| formula | system | functional | remark | result |
|---|---|---|---|---|
| adsorbate-free Mo (110) facet | Cl atom (in Cl2Ti; bonded to Ti, and to 3 Mo of the surface) of the adsorbed product of the step TiCl3* → TiCl2* + Cl* (earlier: TiCl4 dissociates at its bond to Cl), surface coverage 0.89 nm⁻² | r²SCAN+rVV10 | the product may have lower forms | bond length Cl-Ti 2.39 Å; shortest bond length Cl-Mo (to the surface) 2.63 Å; longest bond length Cl-Mo (to the surface) 2.84 Å; height above the adsorbate-free surface's top heavy atom 2.2 Å |
| hydroxylated α-Al2O3(0001), with 15.3 bridging OH per nm² | Cl atom (in Cl2Ti; bonded to Ti; one of 2 alike) of the adsorbed product of the step O-H* + O-TiCl3* → (O)2TiCl2* + HCl (earlier: TiCl4 binds at O-H and loses Cl as HCl), coverage 0.73 per nm² | r²SCAN+rVV10 | the product may have lower forms | bond length Cl-Ti 2.31 Å; height above the adsorbate-free surface's top heavy atom 2.8 Å |